Simulation summary

DFT-r2SCAN gives D03 Ta3W (space group Fm-3m) a superconducting gap of 0.48 meV, a gap spread of 28 %, a London penetration depth of 30 nm, a coherence length of 180 nm, a Sommerfeld coefficient with phonon enhancement of 15 mJ/(K² mol of formula units) and a states of both spins at Fermi level of 0.97 per eV per atom.
r2SCAN+U predicts that SrNi2F6 (space group P-31m) (at 300 K) has a median free path (heat carriers) of 21 nm, a median speed (heat carriers) of 2.5 km/s and a median lifetime (heat carriers) of 7.0 ps.
DFT-r2SCAN gives AgInS2 (space group R-3m, no. 166) (remark: without LO-TO splitting) a highest zone-center phonon of 279 cm-1.
r2SCAN+rVV10 predicts that BaAgBiSe3 (space group P2_1/m, no. 11) has a highest phonon frequency of 181 cm-1, a highest longitudinal phonon frequency at gamma of 181 cm-1, a mean phonon frequency of 99 cm-1, a Debye temperature of the mean phonon frequency of 191 K, a widest phonon gap of 0 cm-1 and a zero point energy of 18.5 meV/atom.
DFT-r2SCAN predicts that MgTiMoO6 (space group P42nm) (remark: has imaginary modes) has an electronic permittivity of 6.59, a refractive index of 2.57, a birefringence of 0.074, a reflectance below the gap of 0.193, an electronic polarisability of 15.0 Å³ per formula unit and a highest polar longitudinal frequency of 857 cm-1.
DFT-r2SCAN gives Cu3In3O8 (space group P2_1/c, no. 14) (T = 600 K) a lattice thermal conductivity within one 100 nm grain (a) of 3.4 W/(m K), a lattice thermal conductivity within one 100 nm grain (b) of 2.7 W/(m K) and a lattice thermal conductivity within one 100 nm grain (c) of 2.8 W/(m K).
r2SCAN + spin-orbit coupling predicts that W3MoSe6S2 (space group P3m1, no. 156) (remark: The undoped crystal's own electrons and holes change the coefficient by 10 μV/K or more up to 10¹⁸ per cm³ at 600 K and up to 10¹⁹ at 900 K, and the second set's often at heavier doping and lower temperature too. Those values, of which some even have their sign reversed, hang on the gap, and on giving electrons and holes the same relaxation time. r2SCAN usually makes a gap too narrow. HSE06 gives these bands a gap of 0.78 eV) has a undoped Seebeck coefficient (a, 300 K) of -267 μV/K, a undoped Seebeck coefficient (a, 600 K) of -147 μV/K and a undoped Seebeck coefficient (a, 900 K) of -103 μV/K.
r2SCAN and HSE06 gives Cu3GeO2(PO4)2 (space group P2_1/m, no. 11) a highest polar longitudinal frequency of 1170 cm-1.